DFT results

Calculations on Au$_2$GaMg (space group P6$_3$/mmc) with r2SCAN with spin–orbit coupling (remark: not checked against measurements) yield a product of bulk resistivity and electron mean free path for current along a, with constant mean free path of 12.0 ×10⁻¹⁶ Ω m², a c-axis ρ₀λ figure of merit in the constant-mean-free-path approximation of 27.7 ×10⁻¹⁶ Ω m² and a directionally averaged resistivity–mean free path product, constant-λ approximation of 14.7 ×10⁻¹⁶ Ω m².